Simulation summary

Compound  Symmetry  Case  Method  Remark  E_surf [J/m2]
ordered Sn₀.₅Si₀.₅O₂  No. 31  (100) surface plane, film 4.4 angstroms in thickness  PBEsol  -  1.76
zinc-blende GaN  F-43m  (110) surface, 6.4 Å film  BLYP  doubtful: it includes the strain energy of another functional's geometry  1.49
ordered Zr₀.₅Ti₀.₅N  No. 166  (101̄0) surface plane, film 5.3 angstroms in thickness  PET-MAD-S 1.6 (machine-learned potential)  -  2.74
NaBiS2  R-3m  (11-20) surface, 8.1 Å film  CHGNet 0.3.0 (machine-learned potential)  -  0.14
osbornite (TiN)  -  (110) surface plane, film 6.0 angstroms in thickness  PBEsol  doubtful: it includes the strain energy of another functional's geometry  3.02
ZnNiTe2  P-3m1  (10-10) surface, 3.7 Å film  PET-OMat-S (machine-learned potential)  -  0.26
ordered SnS₀.₅Se₀.₅  No. 31  (100) surface plane, film 4.1 angstroms in thickness  PET-MAD-S 1.6 (machine-learned potential)  -  0.29
ZrSiC₂  No. 186  (101̄0) surface plane, film 14.2 angstroms in thickness  LDA  doubtful: it includes the strain energy of another functional's geometry  1.25
orthorhombic NaTaO₃  No. 62  (001) surface plane, film 10.9 angstroms in thickness  MACE-MPA-0 (machine-learned potential)  -  0.96
D019 NbCo₃  -  (0001) surface plane, film 4.1 angstroms in thickness  PBEsol  doubtful: it includes the strain energy of another functional's geometry  2.89
wurtzite InN  P63mc  (11-20) surface, 7.0 Å film  LDA  -  1.61
ordered Ta₀.₅Nb₀.₅P  No. 44  (100) surface plane, film 9.9 angstroms in thickness  PBEsol  -  3.03
CoFe  P-6m2  (11-20) surface, 5.0 Å film  MEAM (force field)  -  2.30
ordered Hf₀.₅Zr₀.₅  No. 187  (112̄0) surface plane, film 8.0 angstroms in thickness  PET-OMat-S (machine-learned potential)  -  1.76
Pt2Mo-type VNi₂  No. 71  (010) surface plane, film 8.8 angstroms in thickness  PBE  doubtful: it includes the strain energy of another functional's geometry  2.87
Al₃P₂As  No. 156  (112̄0) surface plane, film 5.9 angstroms in thickness  PBE  doubtful: it includes the strain energy of another functional's geometry  0.87
MgCdZnO₃  No. 156  (112̄0) surface plane, film 8.3 angstroms in thickness  PBEsol  -  0.94
CaCuP  P63/mmc  (11-20) surface, 8.0 Å film  PBEsol  -  1.23
LiBeAs  P4/nmm  (100) surface, 3.7 Å film  SCAN  doubtful: it includes the strain energy of another functional's geometry  0.62
TiGeO4  Pmn21  (100) surface, 5.8 Å film  rigid-ion Morse (force field)  -  1.66
ZrTi4N5  C2/m  (100) surface, 8.8 Å film  BLYP  doubtful: it includes the strain energy of another functional's geometry  2.26
Ti2SiGe  P2/m  (110) surface, 9.1 Å film  r²SCAN  doubtful: it includes the strain energy of another functional's geometry  1.31
ordered PbS₀.₅Se₀.₅  No. 99  (110) surface plane, film 18.4 angstroms in thickness  PET-OMAD-S (machine-learned potential)  -  0.21
C54 TiGe2  Fddd  (100) surface, 8.7 Å film  LDA  doubtful: it includes the strain energy of another functional's geometry  1.85